Simulation summary

Task: estimate the HSEsol result for Pd3 Pt4 Si1 [I4/mmm] (+3.38% [110]/[001] shear strain).
Answer: electronic DOS in a window of about ±0.2 eV centered on the Fermi energy 0.699 states/eV per atom, strain-induced change in total energy 4.054 meV per atom and shearing stress 2.694 GPa

Q: What does r2SCAN+SOC give for Na2 Pt1 S2 [Immm]?
A: The E_f is -1.0 eV/atom.

Q: What does HSE give for Ba2 Ca2 Ga1 Sn1 [P1̄]?
A: The calculated Eg is 0.0 eV.

Task: estimate the r²SCAN result for Lu2Al2GaN5 [R-3m].
Answer: harmonic mean of the directional hole effective masses 0.537 mₑ